formula  system  theory  Ir displacement from the ideal lattice site [Å]
alpha-Al2O3  substitutional Ir impurity at the Al site (IrAl), uncharged  r2SCAN  0.08